DFT results

TASK on r²SCAN geometries predicts that zinc-blende SiC (3C, F-43m) with 6.25% Sb substitution on the C sublattice (3.0×10²¹ dopants/cm³) (periodically doped with neutral impurities, r2SCAN cell parameters from before doping, excluding SOC) (remark: not checked against measurements) has a Fermi level above the conduction band edge (undoped host with as many electrons in jellium) of 1.040 eV.
CCSD(T)//ωB97X-D3(BJ) gives CF2OH⁻ formation by electron attachment to gas-phase CF3OH with loss of a neutral fluorine atom (parent molecule: trifluoromethanol) (remark: not checked against measurements) a thermochemical threshold energy at 0 K of 4.11 eV.
ωB97M-V//r²SCAN+rVV10 predicts that butanal adsorbed on 4H-SiC(0001), with one OH on each top Si atom (molecularly adsorbed at 1.02 per nm²) (remark: not checked against measurements; an idealized termination) has an adsorption energy (negative if bound) of -0.52 eV.
HSE06 on r²SCAN+rVV10 geometries predicts that monoclinic (P21/c) ZrO2 with Gd on 12.5% of the cation sites and compensating vacancies on 3.12% of the O sites (stress-free, one quasi-random Zr28Gd4O62 cell) (remark: not checked against measurements; 4f levels left out) has a computed band gap (counting any defect levels) of 5.09 eV.
binary-encounter-Bethe (BEB) theory on Hartree-Fock orbitals with an ωB97M-V threshold predicts that gaseous MnBr3 (name: manganese tribromide) (remark: not checked against measurements; its ionization threshold is unsure; Hartree-Fock's electronic state may differ from DFT's) has a total electron-impact ionization cross section at 100 eV of 13.4 Å², a total electron-impact ionization cross section at 200 eV of 10.4 Å², a total electron-impact ionization cross section at 500 eV of 6.08 Å² and a total electron-impact ionization cross section at 1000 eV of 3.69 Å².
RPBE ΔSCF on r²SCAN+rVV10 geometries gives a C atom (bonded to 2 O and C) of intact adsorbed acetic acid on clean Cu(111) (surface concentration Γ = 1.14 nm⁻²) (remark: not checked against measurements) a core-level C 1s binding-energy shift (relative to C bonded to 2 O and C in gaseous AcOH, after adding the adsorbate-free surface's work function) of -2.74 eV.
DD-r²SCAN predicts that Cd substituting for Si (Cd_Si) in zinc-blende Si0.5Ge0.5 (F-43m, cubic) (ordered alloy, ground-state structure in each charge state) (remark: not checked against measurements) has a transition level above valence band (-1/-2) of 0.55 eV, a pressure coefficient of the transition level's height above the valence band (-1/-2) of 2 meV/GPa and a pressure coefficient of the transition level's depth below the conduction band (-1/-2) of -19 meV/GPa.
transition-state theory on r²SCAN-D4//PBE0-D3(BJ) gives the gas-phase reaction Si(NMe2)4 + NH3 → Si(NH2)(NMe2)3 + HNMe2 (remark: not checked against measurements; the barrier from the reactants' complex may be much higher) a log10 of the rate per molecule in s⁻¹ under 100 Pa of the co-reactant (200 °C) of -13.9, a log10 of the rate per molecule in s⁻¹ under 100 Pa of the co-reactant (300 °C) of -11.1 and a log10 of the rate per molecule in s⁻¹ under 100 Pa of the co-reactant (400 °C) of -9.1.